Simulation summary

CH₄ adsorbate on the clean (111) surface of gold, adsorbed as the whole molecule, 0.86 per square nanometre / r2SCAN+rVV10 (remark: the real surface's reconstruction is left out) / shortest nonbonded distance from adsorbate H to surface Au 3.17 Å / largest change in C-H bond length on adsorption 0.003 Å